Simulation summary

the gas-phase dissociative electron attachment e⁻ + ZrCl2Br → ZrClBr + Cl⁻ by ωB97M-V//ωB97X-D3(BJ) (remark: not checked against measurements) → thermochemical threshold energy at 0 K 1.67 eV